{"compound": "Si DB backed by three O atoms near the Si(001)/SiO₂ interface", "system": "3.1 Å into the amorphous SiO2 from interface 1, total charge 0, reaction: Si• + H2O → Si-OH + H", "method": "HISS", "remark": "one path at one site in one model; the bonds that change differ from those named; the released atom ends up bonded, not free; not checked against measurements", "energy of the transition state relative to the neutral dangling bond alone and H2O in the gas [eV]": 0.17, "energy of the final state relative to the neutral dangling bond alone and H2O in the gas [eV]": -1.64}
{"compound": "silicon dangling bond with C_2O back-bonds near the interface of a SiO₂ layer on 3C-SiC(001)", "system": "0.8 Å into the 3C-SiC from interface 1, total charge 0, reaction: Si• + H2O → Si-OH + H", "method": "r2SCAN+rVV10", "remark": "one path at one site in one model; the bonds that change differ from those named; a higher saddle may be missing; more than one step, with one saddle converged; not checked against measurements", "energy of the transition state relative to the neutral dangling bond alone and H2O in the gas [eV]": 1.78}